DFT results

Q: What does ωB97M-V/SMD//B3LYP-D4 give for the first intermediate of Mo–O bond scission in MoO2(OH)-OMoO2OH (MoO3 cluster model) by aqueous HF2⁻ (2 further explicit waters, etchant at 1 mol/L, a path on which the metal first binds the new group; at this point: with the bond whole and a new group other than water on the metal)?
A: The Mo-O Wiberg bond order (bond to the leaving group) is 0.71, the intrinsic atomic orbital charge on the central Mo is 1.92 e, the intrinsic atomic orbital charge on the leaving O is -0.82 e and the Mo-F Wiberg bond order (new bond) is 0.55.